When Au substituting for Ag (AuAg) in Ag2LaPd4 (I4/mmm) (sublattice concentration 1/8) is calculated with r2SCAN+D3(BJ)-ATM, the substitutional energy is -0.4 eV.

We ran DFT-LDA on Cu substituting for Rh (next to 12 Rh) in YRh7 (Fm-3m) (1 in 28) (remark: doubtful: it includes the strain energy of another functional's geometry) and found that its substitutional energy is 0.9 eV.

We ran SevenNet-l3i5 (machine-learned potential) on Ni substituting for Fe (NiFe) in AuFeZn (P4/nmm) (sublattice concentration 1/8) (remark: doubtful: it relaxed to a cell whose proportions differ from the given one's by over 8%) and found that its substitutional energy is -0.1 eV.

We ran r2SCAN+SOC on Mo substituting for Nb (MoNb) (site 2 of 2) in C7Nb2Si3Ti2 (Cm) (sublattice concentration 1/6) (remark: doubtful: it includes the strain energy of another functional's geometry) and found that its substitutional energy is 1.0 eV.

When Zn substituting for Mo in beta-MoB2 (R-3m) (1 in 8) is calculated with r2SCAN meta-GGA, the substitutional energy is 2.8 eV.

We ran r2SCAN+SOC on Ge substituting for Ga (GeGa) (site 2 of 2) in Ga3Ti12Zn (P4/mmm) (sublattice concentration 1/6) (remark: doubtful: it includes the strain energy of another functional's geometry) and found that its substitutional energy is -0.3 eV.

When N substituting for C in Ti2CSb (R-3m) (1 in 7) is calculated with HSE06 hybrid DFT, the substitutional energy is -1.3 eV.

We ran r2SCAN meta-GGA on Cd substituting for Sn (CdSn) (5-fold site) in Ag4Ba2InSn3 (C222) (sublattice concentration 1/9) and found that its substitutional energy is 0.4 eV.

When Br substituting for P (site 2 of 2) in CdP2 (Pna21) (1 in 16) is calculated with r2SCAN+rVV10, the substitutional energy is 0.2 eV.

When Sn substituting for Ga (SnGa) in CaGaRh2Si (I4mm) (sublattice concentration 1/5) is calculated with r2SCAN+D3(BJ), the substitutional energy is 0.5 eV.

We ran PET-OMat-S (machine-learned potential) on Pt substituting for Cu (PtCu) in CuNiSc (I4mm) (sublattice concentration 1/9) and found that its substitutional energy is -1.2 eV.

We ran MACE-MPA-0 (machine-learned potential) on S substituting for O (SO) (site 3 of 3) in Ge2Lu2O7 (C2/m) (sublattice concentration 1/21) and found that its substitutional energy is 3.3 eV.

When Cl substituting for Br (ClBr) (site 1 of 2) in Br6CsIn2Y (R3) (sublattice concentration 1/18) is calculated with DFT-LDA (remark: doubtful: it includes the strain energy of another functional's geometry), the substitutional energy is -0.3 eV.

We ran r2SCAN meta-GGA on Hg substituting for Ga (site 1 of 2) in In2GaSb3 (P3m1) (1 in 8) and found that its substitutional energy is 0.8 eV.

We ran DFT (PBEsol) on Sb substituting for Si in a sheet of SiTe2 (1 in 8) (remark: doubtful) and found that its substitutional energy is 0.9 eV.

We ran DFT (PBEsol) on As substituting for Si (AsSi) in Ga3Pt4SiY2 (P-4m2) (sublattice concentration 1/4) and found that its substitutional energy is 0.7 eV.

When Zr substituting for Ti (ZrTi) in AlCoTi (I4mm) (sublattice concentration 1/9) is calculated with DFT-LDA (remark: doubtful: it includes the strain energy of another functional's geometry), the substitutional energy is 0.3 eV.

We ran DFT (PBEsol) on Be substituting for Al (BeAl) (next to 5 As and 1 P) in Al6As4GaP3 (C2/m) (sublattice concentration 1/18) and found that its substitutional energy is 1.1 eV.

We ran SevenNet-0 (machine-learned potential) on As substituting for Hg (AsHg) in stannite-type Cu2GeHgS4 (sublattice concentration 1/4) and found that its substitutional energy is 1.0 eV.

When Na substituting for Al (NaAl) in Al2CTa3 (P4132) (sublattice concentration 1/8) is calculated with mBEEF (remark: doubtful: the cell isn't fully relaxed), the substitutional energy is 3.3 eV.

We ran r2SCAN meta-GGA on Cl substituting for Se (ClSe) in AuCo2Se4 (I41/amd) (sublattice concentration 1/16) and found that its substitutional energy is -0.2 eV.

When Mo substituting for vanadium (Mo(V)) in GaRuV (I4mm) (sublattice concentration 1/9) is calculated with MACE-MPA-0 (machine-learned potential), the substitutional energy is 0.6 eV.

We ran r2SCAN meta-GGA on Ce substituting for La in SrLaRh5As2 (P4/mmm) (1 in 4) and found that its substitutional energy is -0.9 eV.

We ran DFT (PBEsol) on Cr substituting for Sn (CrSn) in a sheet of S4SnW (sublattice concentration 1/6) and found that its substitutional energy is -1.4 eV.

We ran DFT (PBEsol) on Pt substituting for Ir in Rb3IrO4 (I4/mmm) (1 in 4) and found that its substitutional energy is 1.1 eV.

When Hg at a substitutional site (HgAl) (site 1 of 4) in Al (P31m) (sublattice concentration 1/54) is calculated with HSE06 hybrid DFT, the substitutional energy is 0.5 eV.

When Cu substituting for Ta (CuTa) in L12 Rh3Ta (Pm-3m) (sublattice concentration 1/8) is calculated with DFT (PBEsol), the substitutional energy is 3.1 eV.

When Fe substituting for Rh (FeRh) (next to 8 Rh and 4 Ru) in Rh5Ru4 (I4/mmm) (sublattice concentration 1/15) is calculated with MACE-MPA-0 (machine-learned potential), the substitutional energy is 0.2 eV.

We ran DFT-LDA on Te substituting for Br (TeBr) in BrCl3W (C2/m) (sublattice concentration 1/6) (remark: doubtful: it includes the strain energy of another functional's geometry) and found that its substitutional energy is 1.9 eV.

When As substituting for P (AsP) in Ag2HPS4 (P1) (sublattice concentration 1/4) is calculated with DFT (PBEsol), the substitutional energy is 1.0 eV.

When Se substituting for O (SeO) in F5OSn2 (C2/m) (sublattice concentration 1/4) is calculated with r2SCAN meta-GGA, the substitutional energy is 3.7 eV.

When N substituting for O in Ba2LaIrO6 (R-3) (1 in 18) is calculated with DFT (PBEsol) (remark: doubtful), the substitutional energy is 3.6 eV.